Simulation summary

1. Sc5Zn24 (I-43m): r2SCAN states at the Fermi level per eV per atom of its element (Sc 3d) 0.86, states at the Fermi level per eV per atom of its element (Zn 3d) 0.007
2. Sc2Ni4Ga3 (Cmce): r2SCAN wavelength (dip in reflectance) 400 nm, reflectance (dip in reflectance) 43 %
3. Cd2GeSe4 (I-42m): r2SCAN+rVV10 distance to the next valence band 0.00 eV
4. HfPt6Cu5 (Cmmm): r2SCAN reflectance (450 nm) 53 %, reflectance (550 nm) 53 %, reflectance (633 nm) 57 %, reflectance (650 nm) 58 %
5. RaPtCl5 (C2/c): HSE06 sizes of the largest moments within atomic spheres (Pt) 0.22 μB
6. ZnMnIn2O6 (R3): r2SCAN+U net magnetic moment 0.30 μB/atom
7. RbMnCl2F (P4/mmm): r2SCAN+U shifted to the HSE06 gap refractive index at 589 nm (across c) 1.73, refractive index at 589 nm (along c) 1.64
8. C6H5BrN2 (P21/c): r2SCAN+rVV10 energy above hull 300 meV/atom, cohesive energy 4.93 eV/atom, density 1.87 g/cm³